Calculated properties

HSE predicts that the (010) surface of KAl2Br7 [P21/c] (ending in 2 Br over KBr2, from the bulk band edges) has a VBM depth below vacuum of 7.82 eV.